Simulation summary

RuCoCu, (10-10) film, about 9 Å thick, with Ni for the outermost Cu; HSE06; calculated VBM–CBM gap 0.00 eV
RuAs3 [#2]; HLE16; calculated VBM–CBM gap 0.39 eV
YbCu2Si2, (100)-oriented slab, roughly 8 Å in thickness, outermost Cu sites occupied by Pt; HSE06; calculated VBM–CBM gap 0.00 eV
Ca2CuFeO3Se [#129], (100) facet, thickness t = 3.8 Å; HSE06; calculated VBM–CBM gap 0.00 eV